First-principles data

r2SCAN+rVV10 on rescaled rev-vdW-DF2 geometries run on W replacing one Ni atom in the topmost atomic layer of the Ni-terminated (100) surface of δ-Ni2Si, indices refer to a cell with b < a < c (remark: the same calculation in rev-vdW-DF2 missed its lab check on pure metals; run without spin, though it may be magnetic) finished: solute segregation energy (zero at the corresponding site 4.4 Å deep, negative where this site is more stable) = 0.91 eV
transition-state theory on optB88-vdW//r2SCAN+rVV10 run on bare W(110), reaction Hf(NMe2)4 → C8H23HfN4* + H* (by C-H scission; Hf(NMe2)4 = tetrakis(dimethylamido)hafnium) at a full inhibitor layer of hexanethiol (bound by HexSH → C6H13S* + ½ H2; 6.1 per nm²), less one molecule per cell,, 1.48 nm² cell, gas at 10 Pa (remark: not checked against measurements; from a constrained structure, not a true saddle; the final products' energy is unknown; the inhibitors move aside, over an unknown barrier; the reference layer relaxed to a lower form; with estimated vibrations) finished: log10(net TOF / s⁻¹) at 150 °C, without competing reactions = -68.7, log10(net TOF / s⁻¹) at 250 °C, without competing reactions = -56.9, log10(net TOF / s⁻¹) at 350 °C, without competing reactions = -48.8